Simulation summary

Within GGA-PBE, SnGeSi₄ [Imm2] (remark: doubtful: it includes the strain energy of another functional's geometry) is found to have an energy of formation of 0.1 eV per atom. CdZnNF [P3m1] was studied in SevenNet-0 (machine-learned potential) (remark: without LO-TO splitting), where its top optical phonon equals 448 cm⁻¹.